Simulation summary

SiPh(OMe)3 adsorbed on Mo(110), with half a layer of O in threefold hollows (2×1), coverage 0.55 per nm², intact / r2SCAN+rVV10 / shortest bond from adsorbate O to surface Mo: 2.41 angstrom / largest Si-O bond length change, adsorbed minus free molecule: 0.048 angstrom / largest C-O bond length change, adsorbed minus free molecule: 0.040 angstrom / largest Si-C bond length change, adsorbed minus free molecule: -0.011 angstrom
hexafluoroacetylacetone (enol) adsorbed on bare β-Mo2N(001), coverage 0.69 per nm², intact / vdW-DF2 (remark: the surface is metastable, as it has a lower form) / shortest bond from adsorbate O to surface Mo: 2.13 angstrom